Computed values

formula  symmetry  system  functional  kinetic barrier to dissociative adsorption of H$_2$O gas with the r2SCAN meta-GGA [eV]  DFT-r2SCAN reaction barrier for H$_2$O dissociation from the adsorbed molecular precursor [eV]  H$_2$O dissociation TS energy (r2SCAN) [eV]  E$_{ad}$ (intact H$_2$O, r2SCAN) [eV]  r2SCAN dissociative adsorption energy of H$_2$O (adjacent fragments) [eV]
MgIrSn intermetallic  F-43m  (111)-oriented surface  r2SCAN meta-GGA  0.00  0.27  -0.55  -0.82  -1.47